Within LDA, the (110) surface of CdO [Fm-3m] (10.1 Å film) is found to have a work function of 4.98 eV.
Within PBEsol+SOC, Bi-I (0001) (15.5 Å thick film) is found to have a work function of 3.91 eV. Experimentally, Bi (R-3m) has a work function of 4.4 eV (average of many determinations).
L12 Co₃Pt (111) (8.3 Å thick film) was studied in r²SCAN, where its work function equals 5.02 eV.
C54 TiGe₂ (100) (3.8 Å thick film) was studied in optB88-vdW, where its work function equals 4.24 eV.
A freestanding sheet of NbWS₂Te₂ [Cm] (1 ML) was studied in r²SCAN+D3(BJ) (remark: doubtful), where its work function equals 4.90 eV.
Within r²SCAN, TiVO₄ (100) [P4̄2₁m] (4.6 Å thick film) is found to have a work function of 5.49 eV.
A freestanding sheet of GeBi₂I₂ [R3̄m] (2-layer stack) was studied in LDA, where its work function equals 5.04 eV.
Within r²SCAN, Ca₂CuO₂Cl₂ (100) [I4/mmm] (7.7 Å thick film) is found to have a work function of 5.03 eV.